First-principles data

trigonal Na6S5O (P3), -1% axial strain in the [1-100] direction | MACE-MPA-0 (machine-learned potential) | elastic strain energy 0.253 meV/atom | uniaxial stress (+ tensile, − compressive) -0.353 GPa
monoclinic PtTiSi2 (Pm), +3% axial strain in the [100] direction | PET-OMAD-S (machine-learned potential) | elastic strain energy 4.205 meV/atom | uniaxial stress (+ tensile, − compressive) 2.637 GPa
kesterite Cu2ZnSnSe4 (I-4), -1.5% uniaxial strain along [001] | PET-OMAD-S (machine-learned potential) | elastic strain energy 0.598 meV/atom | uniaxial stress (+ tensile, − compressive) -0.553 GPa
In3Ga5N4As4 (P3m1), +0.75% uniaxial strain along [1-100] | PET-MAD-S 1.6 (machine-learned potential) | elastic strain energy 0.234 meV/atom | uniaxial stress (+ tensile, − compressive) 0.590 GPa
monoclinic NbV2TiO8 (Pm), -3% axial strain in the [001] direction | PET-OMat-S (machine-learned potential) (remark: doubtful: it relaxed to a cell whose proportions differ from the given one's by over 8%) | elastic strain energy 1.545 meV/atom | uniaxial stress (+ tensile, − compressive) -0.907 GPa
rhombohedral In4NAs3 (R3m), +2.4% (10-10) biaxial strain | PET-OMAD-S (machine-learned potential) | elastic strain energy 8.853 meV/atom | mean in-plane stress σ∥ (positive = tensile) 2.355 GPa
monoclinic NiPtCo2Si4 (Pm), -2% (001) biaxial strain | GFN1-xTB (tight binding) (remark: doubtful: it relaxed to a cell whose proportions differ from the given one's by over 8%) | elastic strain energy 7.449 meV/atom | mean in-plane stress σ∥ (positive = tensile) -4.457 GPa
tetragonal Nb5Ge3 (I4/mcm), -1.5% (110) biaxial strain | CHGNet 0.3.0 (machine-learned potential) | elastic strain energy 3.270 meV/atom | mean in-plane stress σ∥ (positive = tensile) -2.100 GPa
alpha-cristobalite SiO2 (P41212), shear strain of +1.12% between the [110] and [001] directions | PET-OMat-S+D3(BJ) (machine-learned potential) | elastic strain energy 0.396 meV/atom | σ_shear 0.791 GPa
InGa2As2Sb (P3m1), +1.5% biaxial strain in the (0001) plane | MACE-MPA-0 (machine-learned potential) | elastic strain energy 4.011 meV/atom | mean in-plane stress σ∥ (positive = tensile) 1.513 GPa
CdZnSeTe (P3m1), -4.5% uniaxial strain along [1-100], other dimensions held | PBE | elastic strain energy 14.09 meV/atom | uniaxial stress (+ tensile, − compressive) -3.358 GPa
Ge2Si (I-4m2), +2% biaxial strain in the (001) plane, other dimensions held | PBEsol | elastic strain energy 9.025 meV/atom | mean in-plane stress σ∥ (positive = tensile) 3.244 GPa